Simulation summary

## rhombohedral Ir5Mn3Nb (space group R3)
LDA, by the generalised Bloch theorem results
spin-spiral period from the generalized Bloch theorem: 22 Å